| crystal | case | theory | remark | result |
|---|---|---|---|---|
| freestanding (111)-oriented cubic fluorite CeO$_{2}$ (Fm-3m) film 6 cation layers thick | 1×2 cell, bare, 2 Gd_Ce + 1 V_O per 102 Å² cell, dopants in the second cation layer | PBEsol on r²SCAN+rVV10 geometries | not checked against measurements | solution energy (taking up bixbyite Gd2O3 and giving off fluorite CeO2) 0.130 eV per Gd; doping-induced change in the vacuum level difference (dopant-side surface minus opposite surface) -0.38 eV |
| a free-standing (001) film of 6 cation layers cut from polar orthorhombic (Pca21) ZrO2 | polar axis c, 1×2 cell, with 2 × (OH⁻ added on the positive face and H⁺ added on the negative face), doped with 2 Gd for Zr and 1 O vacancy per 53 Å² cell, dopants in the outermost cation layer at the polarization's positive face | LDA on r²SCAN+rVV10 geometries | not checked against measurements; includes a lasting rearrangement of the host | solution energy relative to bixbyite Gd$_{2}$O$_{3}$ and monoclinic ZrO$_{2}$ -0.324 eV per Gd |
| freestanding (010)-oriented Hf$_{0.5}$Zr$_{0.5}$O$_{2}$ thin film 6 cation layers thick, cut from the ferroelectric orthorhombic Pca2_1 phase | polar axis c, Hf and Zr in alternate planes, 2×1 cell, bare, doped with 2 Gd for Hf and 1 O vacancy per 53 Å² cell, dopants in the outermost cation layer | r²SCAN+rVV10 | not checked against measurements | solution energy relative to bixbyite Gd$_{2}$O$_{3}$ and monoclinic HfO$_{2}$ -0.200 eV per Gd; doping-induced change in the vacuum level difference (dopant-side surface minus opposite surface) -1.77 eV |